First-principles data

Formula & Space group & Case & Theory & Calculated smallest direct gap [eV] & Directionally averaged hole effective mass (harmonic mean) [m_e] \\
\hline
HfSeHBr & R3m & sheet, 3 layers & HSE06+D3(BJ) & 0.448 & 0.505 \\